With r²SCAN, we obtain for the (010) surface of Li3MoN3 (Cc) a γ_surf of 0.92 J m-2.
With r²SCAN, we obtain for the (101) surface of TlAg2AsS4 (I-42m) a γ_surf of 0.18 J m-2.
With r²SCAN, we obtain for the (011̄8) face of rhombohedral Co₃Cu₅ intermetallic (R3̄m) a γ_surf of 1.86 J m-2.
With r²SCAN, we obtain for the (001) face of orthorhombic zirconium tin selenide ZrSnSe₃ (Pnma) a γ_surf of 0.08 J m-2.
Calculations on the (121) face of triclinic MgSc₂WO₄N₂ (P1) with r²SCAN yield a γ_surf of 1.37 J m-2.
Calculations on the (100) face of tetragonal manganese beryllium aluminum silicide Mn₁₆Be₈AlSi₂₃ (P4mm) (no spin) with r²SCAN yield a γ_surf of 2.11 J m-2.
With r²SCAN, we obtain for the (100) face of tetragonal Fe₂NiCu intermetallic (P4/mmm) a γ_surf of 2.29 J m-2.
With r2SCAN+U, we obtain for the (10-14) surface of LuFe2CrO6 (R3) (remark: may be polar) a γ_surf of 1.68 J m-2.
Calculations on the (110) face of orthorhombic praseodymium hydride PrH₃ (Pmmn) with r²SCAN yield a γ_surf of 0.72 J m-2.
With r²SCAN, we obtain for the (201) face of tetragonal vanadium cobalt ruthenium silicide VCoRuSi (P4/nmm) a γ_surf of 2.62 J m-2.
With r²SCAN, we obtain for the (110) surface of Hf4Os3Au (Im-3m) a γ_surf of 2.10 J m-2.
With r²SCAN, we obtain for the (101) face of orthorhombic lead zinc oxide PbZn₂O₄ (Imma) a γ_surf of 0.93 J m-2.
With r2SCAN+U, we obtain for the (112̄0) face of LiNbO3-type NiTiO₃ a γ_surf of 1.56 J m-2.
Calculations on the (110) face of tetragonal rubidium thallium bromide RbTlBr₄ (I4₁/a) with r2SCAN+rVV10 yield a γ_surf of 0.19 J m-2.
With r²SCAN, we obtain for the (100) face of cubic iron cobalt boride FeCo₁₀B₃ (Fm3̄m) a γ_surf of 2.72 J m-2.
With r²SCAN, we obtain for the (104) surface of LuMnCoSi2 (P4/nmm) a γ_surf of 1.87 J m-2.
Calculations on the (101) face of CuAl2-type Fe₂B with r²SCAN yield a γ_surf of 2.63 J m-2.
Calculations on the (110) face of cubic barium boride BaB₆ (Pm3̄m) with r²SCAN yield a γ_surf of 2.27 J m-2.
Calculations on the (110) surface of Cs3Au3Bi2 (Cmcm) with r²SCAN (remark: perhaps lowered by a distortion) yield a γ_surf of 0.15 J m-2.
Calculations on the (110) face of L12 Ni₃Cu with r²SCAN yield a γ_surf of 2.33 J m-2.
With r²SCAN, we obtain for the (100) face of orthorhombic Ca₃TbAlTi₃O₁₂ (Ibca) a γ_surf of 1.27 J m-2.
With r2SCAN+D4, we obtain for the (201) face of monoclinic Nb₂O₃I₄ (C2/c) a γ_surf of 0.17 J m-2.
Calculations on the (112̄0) face of rhombohedral thorium bismuth antimonide Th₃BiSb₃ (R3c) with r2SCAN+rVV10 yield a γ_surf of 1.22 J m-2.
With r²SCAN, we obtain for the (012) face of orthorhombic perovskite CaMnO₃ a γ_surf of 1.58 J m-2.